formula, system, theory, final-state Ge–Ge bond length for the shorter of the two newly formed bonds [angstrom], length after reaction of the longer of the two Ge-Ge bonds formed [angstrom]
otherwise Cl-passivated Ge(001)-2×1 surface, "reaction GeCl2(g) → GeCl2* (addition to dangling bonds; the Ge atom bridges the two sites) at the two atoms of one dimer (bare Ge and bare Ge), 2.56 nm² simulation cell", r2SCAN+rVV10, 2.47, 2.47